First-principles data

Al(CH3)3Cl* + Cu* -> Al(CH3)2Cl* + Cu(CH3)* step on the Al-terminated θ-CuAl2(001) slab by harmonic transition-state theory on rev-vdW-DF2 (remark: this method missed its lab check on barriers; the saddle is only one stage's, and another may be higher; DFT didn't follow the whole path) => log₁₀(k_−1/s⁻¹), reverse step, per site with θ = 1 for each reacting adsorbate, T = 300 °C 5.8
ZrB2 (P6/mmm, no. 191), interstitial Co diffusion by r2SCAN => Bader charge on Co at the saddle point -0.44 e, local magnetic moment on Co in the transition state 0.0 Bohr magnetons, relaxation volume ΔV_rel at the transition state 16.3 Å³, minimum Co-B distance at the transition state 1.96 Å, minimum Co-Zr distance at the transition state 1.99 Å
wurtzite GaN (P63mc), Li on Ga's site next to a vacancy of N, net spin 0 μB at charge +1 and 1 μB at charge 0 by DD-r2SCAN (remark: one charge is never the lowest (negative U); such values missed their lab check) => spectral width of the emission at T = 0 K (e⁻ capture, initial q = +1) 0.42 eV, FWHM at 0 K of the luminescence from hole capture by a centre of charge 0 0.39 eV
the gas-phase reaction Si(CH3)3(OCH3) + Si(NH2)4 → Si(CH3)3(NH2) + Si(NH2)3(OCH3), second reactant: a molecular model of an amino group; surface modeled: silicon nitride by ωB97X-D3(BJ) => bond length r(Si–O) (reactant 1, reacting bond) 1.66 Å, Si–O Mayer bond order in the first reactant (reacting bond) 1.12, net charge on the Si atom in reactant 1 by Hirshfeld partitioning 0.43 e, bond distance d(Si–N) (reactant 2, reacting bond) 1.72 Å, Mayer bond order (MBO) of the reactive Si–N bond in the second reactant 1.18, Si Hirshfeld charge (reactant 2) 0.46 e
Langmuir–Hinshelwood step NH3* + O* → NH2* + OH* on the (0001) surface of Ru precovered with 7.9 O per nm², A = 1.02 nm² by harmonic transition-state theory on RPBE//rev-vdW-DF2 (remark: no saddle was found on the path) => log₁₀(k_−1/s⁻¹), reverse step, per site with θ = 1 for each reacting adsorbate, T = 300 °C 10.8
CoSi (P2_13, no. 198), Mo-on-Si substitution by RPBE + defect scattering theory (remark: not checked against measurements; only the initial slope, as a whole at.% may add far less; may not be converged with the cell's size) => specific residual resistivity (dilute limit) 164 μΩ cm per at.%
H loss from CH3OH* to give CH2OH* and H* on the N-terminated (10-11) facet of epsilon-TaN by harmonic transition-state theory on RPBE//rev-vdW-DF2 => log10 of the forward rate constant in s⁻¹ at 200 °C 2.7, log10 of the forward rate constant in s⁻¹ at 300 °C 4.3, log10 of the forward rate constant in s⁻¹ at 400 °C 5.4, log₁₀(k_−1/s⁻¹), reverse step, per site with θ = 1 for each reacting adsorbate, T = 300 °C 1.3, log10 of the reactive sticking probability at 300 °C -5.0
HfO2:La,F (Pbcn, La cation fraction 12.5%, F anion fraction 6.25%), stress-free, Hf28La4O60F4 SQS supercell, one configuration by r2SCAN+rVV10 => volume per cation 37.50 Å³
W_5 on clean Si(100)-p(2×2) with buckled dimers, minimum-energy configuration found, non-reacted with the surface by r2SCAN+rVV10 (remark: this method missed its lab check; may include a change of the surface itself; an atom lies within the surface; a larger cell may hold a lower, longer shape; rests on an intact structure that is metastable against reacting with the surface; the flat form isn't level) => energy gain per atom on clustering of isolated adatoms (positive if clustering is favourable) 0.65 eV, E_detach (one atom to an isolated adatom) 0.41 eV
amorphous InGaZnO4 of low density (4.75 g/cm³), H atom (neighbours Ga at 1.56 Å (which has 3 O); nearest O at 2.71 and 2.83 Å) at interstitial H (charge -1; as H on metal; nearest metals Ga at 1.6 Å, Ga at 3.3 Å, Zn at 3.5 Å, Zn at 3.5 Å and Ga at 3.6 Å) by r2SCAN (remark: such values missed their lab check, which had only other elements; a learned potential made the glass; usually not the lowest form at this charge; includes a lasting rearrangement of the glass) => ²H quadrupole coupling constant C_Q 0.075 MHz, quadrupolar asymmetry parameter ηQ 0.03
Al substituting for Hf paired with an O vacancy at the 180° domain wall on (010) in polar orthorhombic (Pca2₁) HfO2, unreversed tetragonal mode, in-register polar layers, q = +1, pair at nonpolar parent positions (0, 0, 0) and (-0.25, -0.25, -0.25), O site (CN = 3), ADW = 53 Å² per pair by r2SCAN+rVV10 => minimum Al bond length at the lowest-energy domain-wall site 1.82 Å, QB(Al), lowest-energy site at the wall 2.59 e, shortest Al bond length in the preferred domain 1.83 Å, AIM charge of Al (Bader partitioning) in the domain of lowest energy 2.59 e
In-Ga-O in the amorphous phase (In:Ga at. ratio 2:1), O atom (bonded to 2 In and 2 Ga; 3.59 Å from the defect) at an O vacancy (charge +2; the missing O was bonded to 3 In and 1 Ga; nearest metals In at 2.1 Å, Ga at 2.1 Å, In at 2.4 Å, In at 2.7 Å and Ga at 3.1 Å) by LAK on r2SCAN geometries (remark: such values missed their lab check; a learned potential made the glass) => NQCC C_Q for ¹⁷O -2.74 MHz